Computed values

Sr7HfB6O18 (R-3), Al substitutional on Hf
functional: r2SCAN with HSE06 band edges
remark: further charges may be stable
zero phonon line (electron capture at charge 0): 4.44 eV
relaxation energy (electron capture at charge 0): 1.37 eV
mean phonon energy (electron capture at charge 0): 79 meV
lower bound on the Huang Rhys factor (electron capture at charge 0): 17.3
classical barrier to nonradiative capture (electron capture at charge 0): 1.73 eV
emission peak if radiative (electron capture at charge 0): 3.07 eV

A15 AuTa3, (110) surface, top layer Ta, then Ta and Ta
functional: r2SCAN
work function: 3.64 eV